At the detailed balance with unit sticking on optB88-vdW//rev-vdW-DF2 level, HBr adsorbed on Al-terminated γ-TiAl(110) (remark: the same calculation in rev-vdW-DF2 missed its lab check on binding energies) shows a log10 k_des (s⁻¹) at 200 °C of 11.2, a log10 k_des (s⁻¹) at 300 °C of 11.7 and a log10 k_des (s⁻¹) at 400 °C of 12.0.
At the detailed balance with unit sticking on rev-vdW-DF2 level, adsorbed PH₃ on Rh(111) (remark: this method missed its lab check on binding energies) shows a log10 k_des (s⁻¹) at 200 °C of -1.8, a log10 k_des (s⁻¹) at 300 °C of 1.1 and a log10 k_des (s⁻¹) at 400 °C of 3.2.